compound & symmetry & case & method & remark & result & expt. \\
\hline
Bi₄Sb₄TeSe₁₁ & #6 & - & RPBE+D3 & doubtful: it includes the strain energy of another functional's geometry & energy of mixing from BiSbTe3 and BiSbSe3 in the C2/m structure -4.357 meV/atom & - \\
GaAl₇As₈ & #115 & silicon-on-aluminum substitution (site 3 of 3), 1 in 14 & PBEsol & - & theoretical widest gap near the Fermi level 1.260 eV; theoretical gap between filled and empty levels 0.000 eV & - \\
Zr₂TiSiO₈ & #119 & - & MACE-MPA-0 (machine-learned potential) & - & bulk modulus 194 GPa & - \\
Zn₅SeTe₄ & #160 & - & r2SCAN & - & volume 27 Å³/atom & - \\
MoSi₃C₄(112̄0) & #156 & 4.6 Å film & PBEsol & - & ionization energy 5.2 eV & - \\
Be₃CdO₄ & #6 & silver-on-cadmium substitution, 1 in 4 & PBEsol0 & - & theoretical gap between filled and empty levels 1.882 eV; net spin moment of the cell 1 μB; largest spin moment on one atom 0.373 μB & - \\
2H-NbS2 & P63/mmc & sheet, 3 layers & PBE+D3(BJ) & - & cleavage energy 0.5 J/m2 & - \\
B1 ZrN(110) & - & 9.8 Å film & PBE & - & work function 2.8 eV & ZrN (Fm-3m): work function 3.9 eV \\
CrOBr & - & free-standing 2D crystal & rev-vdW-DF2 & - & ionization energy 5.4 eV & - \\
HfTiNbN₃ & #44 & neutral vacant nitrogen site (site 2 of 3), 30-atom cell & PBEsol & - & density of states within about 0.4 eV of the Fermi level 0.410 states/eV per atom & - \\
Fe3CoPdNi & Amm2 & (010) surface, 7.4 Å film & PBEsol & doubtful: it includes the strain energy of another functional's geometry & surface energy 2.5 J/m2 & - \\
WGe₂(001) & #139 & 12.4 Å film & PBE & - & surface energy 1.5 J/m2 & - \\
Sn₃SSe₅ & - & bismuth-on-selenium substitution (site 4 of 5) in a sheet, 1 in 15 & PBEsol & - & substitution energy 1.7 eV & - \\
W₂MoS₅Te & #8 & free-standing 2D crystal, 1 layer & PBE+D3(BJ) & doubtful & ionization energy 5.8 eV & - \\
HfWC(112̄0) & #156 & 7.8 Å film & SevenNet-l3i5 (machine-learned potential) & - & surface energy 2.9 J/m2 & - \\
antiperovskite Co₄N & - & - & PBE & - & volume 10 Å³/atom & - \\
2H-MoTe₂ & #194 & - & r2SCAN+rVV10 & - & hole mass (harmonic mean over directions) 1.344 m_e & - \\
W₂MoSi₆(010) & #69 & 15.7 Å film & PBE & - & density of states within about 0.2 eV of the Fermi level 0.347 states/eV per atom & - \\
Sn2Ge3Si3 & Cm & - & GFN1-xTB (tight binding) & - & shear modulus (Hill average) 27.44 GPa; Young's modulus (Hill average) 72.98 GPa; Poisson's ratio (Hill average) 0.330; Vickers hardness (empirical estimate) 4.144 GPa & - \\
NiBiP & #29 & - & PBEsol & - & volume 18 Å³/atom & - \\
HfTiO4 & P-421m & - & PBEsol & - & theoretical band gap 2.3 eV & HfTiO4 (orthorhombic, Pbcn): optical gap 3.42 eV (nanostructure, nanocrystalline sputtered film, allowed indirect transition, optical transmission) \\
rock salt KCl & #225 & sodium-on-potassium substitution, 1 in 16 & PBEsol & - & theoretical widest gap near the Fermi level 5.093 eV; theoretical gap between filled and empty levels 5.093 eV & undoped KCl (rock-salt, Fm-3m): band gap 8.5 eV (approximate) \\
Cs₂MnTe₂ & #15 & copper-on-manganese substitution, 1 in 6 & r2SCAN0 & - & theoretical widest gap near the Fermi level 2.066 eV; theoretical gap between filled and empty levels 1.570 eV; net spin moment of the cell 4 μB; largest spin moment on one atom 4.502 μB & - \\
Ga₃Sc₂AlN₆(101̄0) & #157 & 14.8 Å film & PBE & - & electron affinity 2.2 eV & - \\